Computed values

Crystal & Space group & Case & Theory & Result & experiment \\
\hline
orthorhombic Na₂CdSiO₄ & #20 & Ga replacing Si (Ga_Si), 1 in 4 & r2SCAN meta-GGA & a-axis length 7.845 Å; unit-cell parameter b 8.145 Å; c lattice constant 7.174 Å; ⟨d⟩ from the doped site to its 4 NNs 1.845 Å; volumetric strain based on volume per atom 1.358 % & - \\
tetragonal ordered CdSe₀.₅Te₀.₅ & #115 & - & DFT (PBEsol) & a-axis length 4.461 Å; c lattice constant 6.273 Å & - \\
C15 Laves phase BaPd₂ & #227 & - & r2SCAN meta-GGA & a-axis length 8.019 Å & a = 7.953 Å (C15 Cu2Mg type) \\
monoclinic ordered Si₀.₅Ge₀.₅ & #11 & Bi replacing Ge (Bi_Ge) (next to 3 Ge and 1 Si), under +2% of biaxial strain in the (001) plane ({110} on the underlying cubic axes), 1 in 16 & DFT (PBEsol) & a-axis length 5.644 Å; unit-cell parameter b 4.002 Å; c lattice constant 7.823 Å; ⟨d⟩ from the doped site to its 4 NNs 2.699 Å; volumetric strain based on volume per atom 0.645 % & - \\
monoclinic ZrAl₃ (zirconium trialuminide) & #12 & Zn replacing Al (Zn_Al) (site 3 of 3), 1 in 24 & DFT (PBE) & a-axis length 5.680 Å; unit-cell parameter b 5.682 Å; c lattice constant 9.110 Å; ⟨d⟩ from the doped site to its 12 NNs 2.911 Å; volumetric strain based on volume per atom -0.045 % & - \\
trigonal Nb₂Mo₂SSe₇ & #156 & - & PBE+D3(BJ) & a-axis length 3.335 Å; c lattice constant 25.05 Å & - \\
hexagonal MoN (molybdenum mononitride) & #194 & Ti replacing Mo (Ti_Mo) (site 1 of 2), 1 in 16 & DFT (PBE) & a-axis length 2.857 Å; c lattice constant 11.39 Å; ⟨d⟩ from the doped site to its 6 NNs 2.137 Å; volumetric strain based on volume per atom -0.410 % & - \\
rhombohedral ordered In₀.₅Ga₀.₅P & #160 & - & DFT (PBEsol) & a-axis length 3.999 Å; c lattice constant 39.34 Å & - \\